Calculated properties

According to r2SCAN+rVV10, monoclinic KRbSe₃Si (space group #12) has an absolute value of the nuclear quadrupole coupling constant of potassium of 1.33 MHz, a highest ν_NQR(K) of 0.720 MHz, a Si-site V_zz of -3.16 ×10²¹ V/m² and an asymmetry parameter of the electric field gradient at Si of 0.68.